Simulation summary

a-GaZnO (Ga:Zn = 1:5), O atom (neighbours Zn at 1.98 Å (which has 4 O), Zn at 2.02 Å (4 O), Zn at 2.10 Å (3 O), Zn at 2.16 Å (4 O), Zn at 2.30 Å (4 O); 2.86 Å from the defect) at an O vacancy (charge 0; the missing O was bonded to 4 Zn; nearest metals Zn at 1.5 Å, Zn at 1.5 Å, Zn at 1.9 Å, Zn at 2.4 Å and Zn at 3.4 Å) by HSE06 ΔSCF on r2SCAN geometries (remark: not checked against measurements; a learned potential made the glass) → core-electron binding energy shift ΔCEBE of O 1s from the O mean in the defect-free film -0.24 eV
aqueous reaction of H₃PO₄ with HfF₃-NH₂ (a model cluster for the oxidised surface of hafnium nitride) that breaks the Hf–N bond, plus 3 explicit H2O, etchant conc. 1 M, route beginning with attachment of the incoming group to the metal by ωB97M-V/C-PCM//B3LYP-D4 (remark: this method missed its lab check; the metal has fewer neighbors than in many solids, so may react far more easily than its film; the metal may hold too few waters; ωB97M-V's barriers on metals are below measured ones) → largest free energy barrier at 25 °C measured from the reactants or any preceding minimum 48.5 kJ/mol, log10 of the Eyring rate constant per bond (s⁻¹) at 25 °C and 1 M etchant 4.3
Zr on Si's site near the interface of Hf0.5Zr0.5O2/SiO2 on Si(001), 0.4 Å into the amorphous SiO2 from interface 3, the second interface of SiO2 with Hf0.5Zr0.5O2, at a site bonded to 4 O, Fermi level at the VBM of Si, against hcp Zr and Si by DFT-HSE06 (remark: one site in one model; a hybrid's energy for a metal is a doubtful reference; not checked against measurements) → E^f (q = 0) -1.06 eV
non-crystalline In–Ga–Zn oxide with [In]:[Ga]:[Zn] = 5:1:6, O atom (bonded to 1 In, 1 Ga and 2 Zn; 2.89 Å from the defect) at an O vacancy (charge +2; the missing O was bonded to 2 In and 2 Zn; nearest metals Zn at 2.2 Å, In at 2.2 Å, Zn at 2.6 Å, In at 2.6 Å and Ga at 3.3 Å) by HSE06 on r2SCAN geometries (remark: such values missed their lab check; a learned potential made the glass) → ¹⁷O quadrupolar coupling constant C_Q -3.43 MHz
dehydrated a-SiO₂ (strained, exposed Si sites, 1.4 free OH nm⁻²), C atom (bonded to 2 H and 2 C; C-C 1.52 to 1.54 Å) of intact adsorbed (benzene)(1,3-cyclohexadiene)ruthenium, coverage 0.69 × 10¹⁴ cm⁻² by r2SCAN ΔSCF on r2SCAN+rVV10 geometries (remark: its lab check passed, but had no case like this; one small patch, and a learned potential made the glass; the surface is metastable, as it has a lower form) → E_B(C 1s) (adsorbate-free surface E_vac = 0, calibrated to one experimental line) 290.83 eV
added bromine atom in amorphous WSi₂, mean over sampled cells, zero-point vibrations neglected by PBEsol on rescaled r2SCAN geometries (remark: not checked against measurements; the glass itself settled at a site, which makes this unsure; a site's energy may be too low, if the glass itself settled; a most stable site has a host atom moved to another place, and a lower one may have been missed; a learned potential made the glass) → absorption energy per atom at the most stable site relative to Br₂ gas 1.12 eV
parallel heterobilayer of MgBr₂ on SnSe₂ with AbC BcA stacking, sites labeled bottom to top, uppercase for anions and lowercase for cations, strained to the same lattice parameter by DFT (LDA) (remark: not checked against measurements) → bilayer energy minus that of the AbC AbC stacking sequence 6.30 meV per unit cell, interlayer separation measured between the facing planes of atoms 3.120 Å, potential step ΔV (upper minus lower vacuum) 141.9 mV, rigid-layer shear (C) mode frequency 13.7 cm⁻¹, interlayer breathing mode of rigid layers 28.8 cm⁻¹
α-Al2O3 (R-3c), Ca on Al's site next to Zn on Al's site, charge -1, spin 1/2, about C1 symmetry, nucleus: Al with 6 O at 1.85 to 1.98 Å, 1.85 Å from the atom with the most spin by r2SCAN on HSE06 geometries (remark: the isotropic part lacks core polarization) → isotropic component of the aluminum-27 hyperfine interaction -13.8 MHz, axial part b of the aluminum-27 hyperfine interaction (A∥ = A_iso + 2b) 0.68 MHz
HfZrO₄ (hafnium zirconate) (Pc, No. 7), vacancy–scandium complex (V(O)–Sc(Hf)), O site, CN = 2 Hf + 1 Zr, ⟨d⟩ = 2.11 Å, M = 1 μB (q = 0) and 0 μB (q = -1), metastable geometry for q = -1 by DFT-r2SCAN (remark: the host also self-traps holes; such barriers missed their lab check, and real ones can be far lower) → classical barrier to hole trapping by the defect in charge state -1, from configuration-coordinate curves 2.38 eV
SiO₂/Si(001) (model 3), Si atom (bonded to 1 O at 1.64 Å, 1 N at 1.71 Å and 2 Si at 2.29 to 2.34 Å; bonded to the added N; 2.5 Å into the Si from the interface) at a regular Si-Si bond with added NH (charge 0; 1.2 Å into the Si from the interface) in a stack by HSE06 ΔSCF (remark: atoms' shifts narrowly missed their lab check; one small model of the interface; the frozen core made Si's shifts 12% too large in test molecules) → Si 2p core-level binding-energy shift ΔE_B from the average peak position inside the pristine silicon 0.98 eV
3C-carborundum, substitutional vanadium impurity at the carbon site, Q = +1 e, N_unpaired = 2, V shifted off the lattice site (quasi-interstitial with adjacent vacancy), free-carrier scattering omitted, N_defect = 1 x 10^20 cm^-3 by HSE06 (partly with r2SCAN force constants) + T-matrix and Boltzmann transport (remark: the same calculation in r2SCAN missed its lab check on dopants that give free carriers; the defect's scattering is probably a little low; leaves out scattering by the defect's spin or reorientation; may not be converged in the phonon mesh) → phonon thermal conductivity at 200 K 206 W m⁻¹ K⁻¹, phonon thermal conductivity at 400 K 132 W m⁻¹ K⁻¹, phonon thermal conductivity at 600 K 101 W m⁻¹ K⁻¹
surface reaction Si₃H₈* → SiH₃SiH₂* + SiH₃* over Si-terminated tetragonal MoSi₂(112) pre-covered by 14.5 F atoms per square nanometre, periodic surface cell of 1.24 square nanometres by harmonic transition-state theory on RPBE//rev-vdW-DF2 (remark: the surface itself rearranges; the layer rearranges into a lower form than its reference; the layer has a lower arrangement that the search missed; counts from the reactant's rearranged layer; may include a further rebuilding of the surface; no saddle, and the path may rise further; the reactant is unbound in this method, so this means little) → log₁₀ of the forward rate constant k_f (s⁻¹) at 200 °C -11.8, log₁₀ of the forward rate constant k_f (s⁻¹) at 300 °C -7.2, log₁₀ of the forward rate constant k_f (s⁻¹) at 400 °C -4.0
ZnSe (zinc monoselenide) (F-43m, No. 216), Cu_Zn at the Se core of the 30° Shockley partial dislocation, Burgers vector 1/6⟨112⟩, line direction ⟨110⟩, glide plane (111), lowest-energy core found, one defect per 16.0 Å of line by HSE06 on r2SCAN geometries (remark: the same calculation in r2SCAN missed its lab check in Si; the core shifts or is rebuilt, so it depends on the defects' spacing) → binding energy to the dislocation in charge state 0 (positive = attractive) 0.44 eV
gaseous Sr(O2CH)2, name: bis(formato)strontium by binary-encounter-Bethe (BEB) theory on G0W0 levels//ωB97X-D3(BJ) (remark: not checked against measurements) → incident electron energy at maximum ionization cross section 87 eV
Ni3Si (Pm-3m), Cu on Si's site, rich limits set by the pure elements or spontaneous vacancies, ignoring other compounds by DFT-r2SCAN (remark: not checked against measurements) → Cu impurity formation energy in the Ni-rich limit, referenced to bulk Cu 0.48 eV, Cu impurity formation energy in the Si-rich limit, referenced to bulk Cu 2.22 eV
InGaZnO₄ (amorphous, quench rate = 3 K/ps), Ga atom (bonded to 4 O at 1.82 to 1.88 Å) (the higher in coupling of 2 such), defect-free quenched configuration #6 by LAK on r2SCAN geometries (remark: such values missed their lab check; a learned potential made the glass) → C_Q (e²qQ/h) of ⁷¹Ga 22.2 MHz
ZnO (zinc monoxide), substitutional bromine impurity at the oxygen site, BTE-RTA, T = 300 K, q = +1, n_def = 1e20 cm⁻³, carrier-phonon scattering not included by r2SCAN + T-matrix and Boltzmann transport (remark: this method missed its lab check on dopants that give free carriers; the defect's scattering is probably a little low) → cut-off frequency below which phonon modes account for 50% of the lattice heat conduction 1.9 THz, phonon mean-free-path threshold below which 50% of heat conduction occurs 81 nm
MgO (Fm-3m), Ga on Mg's site next to a vacancy of Mg, charge +1, spin 1, about C2v symmetry, nucleus: Mg with 6 O at 2.01 to 2.23 Å, 2.23 Å from the atom with the most spin, mean of 2 alike by PBEsol on HSE06 geometries (remark: the isotropic part lacks core polarization) → ²⁵Mg isotropic hyperfine coupling constant 1.41 MHz, ²⁵Mg axial hyperfine parameter b (A∥ = a + 2b) -0.26 MHz
near-interface regular Zn–O bond, a-Al₂O₃ on a-In₃GaZn₂O₈, 0.6 Å into the amorphous In3GaZn2O8 from interface 2, total charge 0, reaction: Zn-O + H2 → Zn-H + H-O by r2SCAN+rVV10 (remark: one path at one site in one model; may include a change elsewhere in the stack; the top is that of the reactants' approach, before the bond breaks; not checked against measurements) → transition-state energy relative to the isolated neutral site and gas-phase H₂ 1.67 eV
amorphous In2O3, O atom (bonded to 4 In; 2.89 Å from the defect) at interstitial H (charge -1; as H on metal; nearest metals In at 1.9 Å, In at 2.8 Å, In at 2.8 Å, In at 3.1 Å and In at 3.5 Å) by HSE06 on r2SCAN geometries (remark: such values missed their lab check; a learned potential made the glass; usually not the lowest form at this charge) → ¹⁷O quadrupolar coupling constant C_Q -1.40 MHz
Hf₂Si₂O₅N₂ with an amorphous structure, reaction Si-N + HBr → Si-Br + H-N of one molecule with one Si-N bond, lowest identified by screening such bonds by r2SCAN+rVV10 (remark: barely checked against measurements; a learned potential made the glass; probably about 0.2 eV too low, to judge by coupled cluster on molecules; the search is unsure in glasses with a metal; the molecule may have easier ways to react; the attacked bond doesn't fully break; a higher saddle may lie on the way) → ΔE‡ (relative to the separated gas molecule and glass) 1.78 eV
first transition state in the aqueous cleavage of the Si-H bond of Si(CH3)3-H (a cluster model of hydrogen-rich SiC or SiCO) by OH⁻, 3 further explicit waters, etchant at 1 mol/L, associative path; at this point: Si-O forms by B3LYP-D4/C-PCM → length of the Si–H bond to the leaving group 1.563 Å, modulus of the imaginary frequency ω_i 142 cm⁻¹, d(Si–O) of the forming bond 2.337 Å, angle between the forming bond and the leaving-group bond 176 °
non-crystalline In–Ga–Zn oxide with [In]:[Ga]:[Zn] = 10:1:1, O atom (neighbours In at 2.12 Å (which has 6 O), In at 2.15 Å (6 O), In at 2.15 Å (6 O), In at 2.49 Å (6 O)), quenched sample no. 6, free of defects, convolved with a 1 eV broadening function, energies calibrated on the observed peak of ZnO by r2SCAN with half a core hole (remark: such values missed their lab check; a learned potential made the glass) → O K-edge absorption threshold (taken at a cross-section of 0.25 Mb) 530.99 eV, centroid energy of the O K-edge absorption spectrum between 528 and 548 eV 538.28 eV, O K-edge XAS peak position (1st of 2 peaks) 532.8 eV, position of the 2nd of 2 oxygen K-edge absorption peaks 538.4 eV
AlGa₃P₄ (P-43m, No. 215), substitutional platinum impurity at the gallium site, atomically ordered alloy by r2SCAN with HSE06 band edges (remark: such peaks were too low in GaN) → vertical emission energy for radiative hole capture by the -1 state 0.95 eV